DFT results

1. HfZrSi2As2 in P4mm, tetragonal, using the HfZrGe2As2 cell parameters: GGA-PBEsol computed band gap 0.00 eV
2. Sr2CuAgAl4Si2 in C2, monoclinic: SG4 computed band gap 0.00 eV